DFT results

| Formula | Space group | System | Method | Remark | Electronic DOS in a window of about ±0.2 eV centered on the Fermi energy [states/eV per atom] |
|---|---|---|---|---|---|
| Ag2 Cu1 Sn1 | Pmm2, no. 25 | +2% biaxial strain in the (001) plane, other dimensions held | DFT-LDA | doubtful: the k-mesh, or the interpolation on it, may be too coarse | 0.278 |